Simulation summary

Formula & Symmetry & Case & Theory & Remark & Result \\
\hline
Cu3MgV4O14 & P1, triclinic & - & r2SCAN+U with the gap of HSE06, with independent particles & - & film extinction coefficient at 248 nm 0.57; index of refraction of the film at 248 nm 2.65 \\
(011)-oriented Bi24Sb2O41 surface & P222, orthorhombic & - & r2SCAN & - & ionization potential 5.07 eV \\
zircon-type calcium chromate & - & - & r2SCAN, from the elastic constants & - & polycrystalline P-wave velocity V_P 6.18 km/s; polycrystalline transverse sound velocity 3.13 km/s; θ_D from the elastic constants C_ij 422 K \\
(130)-oriented CsYHgSe3 surface & Cmcm, orthorhombic & - & r2SCAN & - & specific surface energy 0.29 J/m2 \\
Mg2CdZnO4 & I-42m, tetragonal & - & B3LYP & - & high-frequency dielectric constant 3.38; minimum optical phonon frequency at q = 0 133 cm-1; highest zone-centre vibrational frequency including the LO shift 626 cm-1 \\
ScTl & P4/mmm & - & r2SCAN & the magnetic order is undecided & magnetic moment 0.00 μB/atom \\
MgAlCrO4 & Imma, orthorhombic & temperature: 300, mass of: Cr, mass: 27.0 & Boltzmann equation in r2SCAN, with Cr's mass set to 27 & without scattering by spins & κ_L along b at room temperature (r2SCAN, phonon BTE, modified mass for one element) 44.33 W/m·K; c-axis lattice thermal conductivity at room temperature from the Boltzmann transport equation in r2SCAN with the atomic mass of one element altered 45.92 W/m·K \\
Zn3BeTe4 & I-42m & temperature: 300 & r2SCAN+rVV10 & - & maximum directional lattice thermal conductivity at room temperature from the Boltzmann transport equation with r2SCAN 16.16 W/m·K; average lattice thermal conductivity κ_L at room temperature without isotope scattering (Boltzmann transport equation, r2SCAN) 16.51 W/m·K; four-phonon contribution to the total scattering rate of heat-carrying phonons at room temperature (BTE, r2SCAN) 14.2 %; mean free path above which phonons carry half of the heat at room temperature (Boltzmann transport, r²SCAN) 346.1 nm; lattice thermal conductivity κ_a at room temperature from r2SCAN BTE calculations 16.16 W/m·K; b-axis κ_l at room temperature obtained by solving the BTE with the r²SCAN functional 16.16 W/m·K \\
Cd2Ge2As3P & C2 & - & r2SCAN+rVV10 & - & mean atomic volume 24.2 Å³ per atom \\
WCoB & Pnma, orthorhombic & - & r2SCAN & - & G 215 GPa; Young's modulus (Y) 536 GPa \\
(111)-oriented Be2Sn2AsP3 surface & C2, monoclinic & - & r2SCAN+rVV10 & may be polar & specific surface energy 1.11 J/m2 \\
monoclinic silver telluride & - & - & r2SCAN+rVV10 & - & G 17 GPa; Young's modulus (Y) 47 GPa \\
CaAs2O6 & P-31m & - & r2SCAN+rVV10 & - & incompressibility 138 GPa \\
La4SbTe2 & I-42d, tetragonal & - & r2SCAN+rVV10 & - & magnetic moment 0.00 μB/atom \\
V3Mo5 & P4/mmm, tetragonal & - & r2SCAN & - & magnetic moment 0.00 μB/atom \\
calcium ferrite-type MgAl2O4 & Pnma & - & r2SCAN & - & first-step mass uptake from ice 25.3 % \\
(041)-oriented Y3AuO surface & Cmcm, orthorhombic & - & r2SCAN+rVV10 & - & specific surface energy 1.29 J/m2 \\
BaAl2Te4 & P4/nbm, tetragonal & - & HSE06 & - & calculated direct gap E_g^dir 2.26 eV \\
BaY2Te4 & Pnma & - & r2SCAN+rVV10 & - & incompressibility 44 GPa \\
Zn4Se3S & R3m & - & r2SCAN+rVV10 & - & lattice thermal conductivity κ_a at room temperature from r2SCAN BTE calculations 16.67 W/m·K; b-axis κ_l at room temperature obtained by solving the BTE with the r²SCAN functional 16.67 W/m·K; c-axis lattice thermal conductivity at room temperature from the Boltzmann transport equation with r2SCAN 14.90 W/m·K; mean free path above which phonons carry half of the heat at room temperature (Boltzmann transport, r²SCAN) 237.8 nm; average lattice thermal conductivity κ_L at room temperature without isotope scattering (Boltzmann transport equation, r2SCAN) 16.75 W/m·K; four-phonon contribution to the total scattering rate of heat-carrying phonons at room temperature (BTE, r2SCAN) 17.4 % \\
LiNb2Se4 & P-3m1, trigonal & - & r2SCAN+rVV10 & - & G 37 GPa; Young's modulus (Y) 92 GPa \\
otavite (cadmium carbonate) & - & - & an optimally tuned hybrid with spin-orbit coupling & - & calculated E_gap 6.32 eV \\
Ba2CdTeO6 & R-3, rhombohedral & - & r2SCAN & - & enthalpy of formation -2.17 eV/atom \\
Ge3P4 & P-43m & - & harmonic phonons in HSE06 (as a correction to r2SCAN's) & - & HSE06 mean phonon frequency ⟨ω⟩ 247 cm-1; HSE06 zero-point energy 45.9 meV/atom; wavenumber of the softest cell-doubling phonon with the HSE06 hybrid functional (negative when imaginary) 58 cm-1; highest HSE06 phonon frequency 402 cm-1; rms vibrational amplitude of germanium along a single axis at 0 K with the HSE06 hybrid functional 0.0408 Å; HSE06 mean force constant of Ge 209 N/m \\